Calculated properties

La₃Fe₁₃B₂ (P6/mmm, no. 191) was studied in DFT (PBE), where its ΔH_f equals -0.05 eV atom⁻¹.
Within optB88-vdW, LiCoNbO₄ (P4₃22, no. 95) (remark: doubtful: it includes the strain energy of another functional's geometry) is found to have a ΔH_f of -2.24 eV atom⁻¹.